{"formula": "WSTe", "sg": "No. 164", "case": "isolated sheet, 5-layer stack", "xc": "GGA-PBE", "remark": "doubtful: the gap is so narrow that the bands may be inverted", "hole mass (harmonic mean over directions) [m_e]": 0.453}
{"formula": "CsK3Pt2C4", "sg": "P3m1", "xc": "r²SCAN", "remark": "doubtful", "hole mass (harmonic mean over directions) [m_e]": 0.487}
{"formula": "K3RbTa4O12", "sg": "C2", "xc": "LDA", "remark": "doubtful", "hole mass (harmonic mean over directions) [m_e]": 6.088}
{"formula": "HfNCl (hafnium nitride chloride)", "sg": "No. 59", "xc": "optB88-vdW", "remark": "doubtful", "hole mass (harmonic mean over directions) [m_e]": 0.617}